O vacancy with added H near the interface of SiO<sub>2</sub> on Si<sub>0.75</sub>Ge<sub>0.25</sub>(001) strained to Si, 1.8 Å into the amorphous SiO2 from interface 1 / HISS (remark: one site in one model; shallow levels aren't counted; its depth differs with its charge) / stable charge state q at E<sub>F</sub> = E<sub>V</sub> (Si<sub>0.75</sub>Ge<sub>0.25</sub>) 1 e / favored charge state under n-type-limit conditions, E<sub>F</sub> = E<sub>C</sub> of Si<sub>0.75</sub>Ge<sub>0.25</sub> -1 e
CoSn [P6/mmm], slip by 1/3[11-20] on the (0001) plane, between atomic planes 2.10 Å apart / r2SCAN (remark: not checked against measurements) / ideal shear strength (atoms relaxed only normal to the slip plane) 11.73 GPa